monoclinic AlCl3 (space group C2/m, #12), neutral oxygen at an interstitial site, under -1.5% of biaxial strain in the (001) plane, 32-atom cell, Al-rich | PBEsol+D3(BJ) (remark: doubtful: it includes the strain energy of another functional's geometry) | formation energy: -0.11 eV
CdZn4S4Se (space group Imm2), neutral Zn vacancy (site 4 of 4), 30-atom cell, from the pure elements | PBE | formation energy: 4.01 eV
monoclinic Sn3PtSe8 (space group P2/m, #10), neutral selenium vacancy (site 3 of 4), 24-atom cell, from the pure elements | PBE+D3(BJ) | formation energy: 1.46 eV
monoclinic WMoP3As (space group Cm, #8), neutral molybdenum vacancy, 36-atom cell, from the pure elements | r²SCAN (remark: doubtful: it includes the strain energy of another functional's geometry) | formation energy: 3.22 eV
rhombohedral Sn4S5Se3 (space group R3m, #160), neutral antisite sulfur on the tin sublattice (next to 3 S and 3 Se), 24-atom cell, from the pure elements | PBEsol | formation energy: 2.35 eV
galena (PbS) (space group Fm-3m, #225), neutral lead vacancy, 32-atom cell, S-rich | PBE (remark: doubtful: it includes the strain energy of another functional's geometry) | formation energy: 0.98 eV
PtSeTe (space group P3m1), neutral Se-on-Te antisite, 27-atom cell, from the pure elements | PBE (remark: doubtful: it includes the strain energy of another functional's geometry) | formation energy: -0.17 eV
rhombohedral GeSb2Se2Te2 (space group R3m, #160), neutral antisite germanium on the selenium sublattice (next to 3 Sb), 28-atom cell, from the pure elements | SCAN (remark: doubtful: it includes the strain energy of another functional's geometry) | formation energy: 0.99 eV
tetragonal FePtNi6 (space group P4/mmm, #123), neutral iron vacancy, 32-atom cell, from the pure elements | PET-OMat-S (machine-learned potential) | formation energy: 1.87 eV
zinc blende HfC, neutral copper at an interstitial site, 32-atom cell, C-rich | SevenNet-l3i5 (machine-learned potential) | formation energy: -0.30 eV
tetragonal CsAs4F13 (space group I-4, #82), neutral fluorine vacancy (site 2 of 4), 36-atom cell, from the pure elements | r2SCAN+D3(BJ) (remark: doubtful: it includes the strain energy of another functional's geometry) | formation energy: 4.44 eV
trigonal InGa2P3 (space group P3m1, #156), neutral oxygen at an interstitial site, 24-atom cell, from the pure elements | r²SCAN | formation energy: -1.56 eV
rhombohedral CdZn2In2O6 (space group R3m, #160), neutral antisite zinc on the indium sublattice (5-fold site), 44-atom cell, from the pure elements | r²SCAN | formation energy: 1.24 eV
ferroelectric orthorhombic ZrO2, neutral zirconium vacancy, 24-atom cell, O-rich | PBEsol (remark: doubtful) | formation energy: 6.06 eV
tetragonal CuInSn2P4 (space group I-4, #82), neutral indium vacancy, 32-atom cell, from the pure elements | PET-OMat-S+D3(BJ) (machine-learned potential) | formation energy: 2.91 eV
GaAl3B2N6 (space group Cm), neutral Al vacancy (site 2 of 3), 36-atom cell, from the pure elements | r²SCAN (remark: doubtful: it includes the strain energy of another functional's geometry) | formation energy: 7.98 eV